First-principles data

* ordered Hf0.5Zr0.5C (P4/mmm), (110) face, film thickness 4.7 Å: DFT-PBEsol (remark: doubtful) density of states within about 0.2 eV of the Fermi level 0.081 states/eV per atom
* Mn2CoNi (P4/mmm), (110) face, film thickness 8.1 Å: DFT-PBEsol mean distance to the nearest neighbour 2.386 Å, distance between the film's outermost nuclei 6.117 Å, shortest distance between two atoms 2.305 Å